{"compound": "V_O complex with 2 N replacing 2 neighboring O, near the a-HfO₂/a-In₂O₃ interface", "system": "1.3 Å into the amorphous In2O3 from interface 1", "method": "TASK", "remark": "one site in one model; one charge is only metastable; the glass itself may hold the carrier; the same calculation in HSE06 missed its lab check", "(+2/+1) charge transition level above the VBM of amorphous In₂O₃ [eV]": 2.33}
{"compound": "an isolated pair of neutral Zr and Os atoms", "system": "lowest electronic state found, relative to the separate atoms", "method": "scalar-relativistic PBE0", "remark": "not checked against measurements", "interatomic potential energy U(r) at r = 0.8 Å [eV]": 625.1, "interatomic potential energy U(r) at r = 0.9 Å [eV]": 371.2, "interatomic potential energy U(r) at r = 1 Å [eV]": 221.2}
{"compound": "the reaction CH3CH2CH3* → CH3CH2CH2* + H* on Ir(211)", "method": "r²SCAN+rVV10//rev-vdW-DF2", "remark": "the same calculation in rev-vdW-DF2 missed its lab check", "transition-state energy relative to the adsorbed reactant [eV]": 0.24, "transition-state energy referenced to the vapor-phase reactant [eV]": -0.47}
{"compound": "hydroxylated monoclinic HfO₂(-111) surface (2.3 terminal OH/nm², 2.3 bridging OH/nm²)", "system": "C atom (bonded to 2 H and 2 C; one of 2 alike) of intact adsorbed BuNH2, coverage 0.76 per nm²", "method": "HSE06 ΔSCF on r²SCAN+rVV10 geometries", "remark": "not checked against measurements", "core-level C 1s binding-energy shift (relative to C bonded to 2 H and 2 C in gaseous BuNH2, 1.52 and 1.52 Å from its heavy neighbours) [eV]": -0.36}
{"compound": "amorphous In-Ga-Zn oxide (In:Ga:Zn = 2:1:1)", "system": "O atom (bonded to 1 In, 1 Ga and 2 Zn; 3.81 Å from the defect) at an O vacancy holding two H (charge +2; as one H on metal and a hydroxyl; the missing O was bonded to 1 In, 1 Ga and 1 Zn; nearest metals Ga at 1.8 Å, Zn at 2.1 Å, In at 2.1 Å, Ga at 3.0 Å and Zn at 3.6 Å)", "method": "r2SCAN meta-GGA", "remark": "such values missed their lab check; a learned potential made the glass; includes a lasting rearrangement of the glass", "C_Q (e²qQ/h) of ¹⁷O [MHz]": 3.06, "electric-field-gradient (EFG) asymmetry η": 0.88}
{"compound": "α-quartz SiO2", "space_group": "P3221", "system": "vacancy of O next to a vacancy of Si, charge +1, spin 1/2, about C1 symmetry", "method": "HSE06 hybrid DFT", "remark": "this charge is never the stable one", "net unpaired spin on all oxygen atoms combined [electrons]": 1.00, "net unpaired spin on all silicon atoms combined [electrons]": 0.00}
{"compound": "gaseous VOF3", "system": "name: trifluorooxovanadium", "method": "CCSD(T)//ωB97X-D3(BJ)", "remark": "not checked against measurements", "IE_v [eV]": 14.29, "adiabatic ionization energy [eV]": 13.33}
{"compound": "Gd-doped zinc-blende Ga₀.₇₅Sc₀.₂₅N (4.17% of cations replaced)", "system": "stress-free, one quasi-random Ga34Sc12Gd2N48 cell", "method": "r2SCAN meta-GGA", "remark": "not checked against measurements", "a lattice parameter [angstrom]": 4.627}
{"compound": "aqueous [Zn(C₄H₄O₆)(H₂O)₅] complex", "system": "octahedral, singlet, ligand bound by 1 carboxyl O, protonated at alcohol O ×2; ligand, in any protonation state: L-tartrate", "method": "ωB97M-V/SMD//B3LYP-D4 with no outer waters", "Wiberg bond index between Zn and the carboxyl O of the ligand": 0.13, "lowest Wiberg index between zinc and an aqua ligand": 0.10, "maximum Zn–OH₂ Wiberg bond index": 0.12}
{"compound": "gaseous Si(OMe)3(OiPr)", "system": "name: isopropoxytrimethoxysilane", "method": "ωB97M-V without VV10//ωB97X-D3(BJ)", "total dipole moment [D]": 0.29}
{"compound": "the gas-phase reaction TiPh(OMe)3 → Ti(OMe)3 + Ph", "method": "a collision-limit estimate on r²SCAN-D4//PBE0-D3(BJ)", "remark": "not checked against measurements", "upper-limit estimate of log10(k_∞ / s⁻¹) at T = 200 °C": -10.2, "upper-limit estimate of log10(k_∞ / s⁻¹) at T = 300 °C": -4.8, "upper-limit estimate of log10(k_∞ / s⁻¹) at T = 400 °C": -1.0}
{"compound": "CHOH adsorbed on Rh(211) precovered with 1.7 hfac per nm²", "system": "1.78 nm² cell, hfac: hexafluoroacetylacetonate", "method": "optB88-vdW//rev-vdW-DF2", "remark": "the same calculation in rev-vdW-DF2 missed its lab check on clean surfaces; an adsorbed state may be short-lived; the search may have missed a lower arrangement of the layer; the clean surface's cell may differ in width", "ΔΔE_ads vs. clean surface (positive = weaker binding) [eV]": 0.04}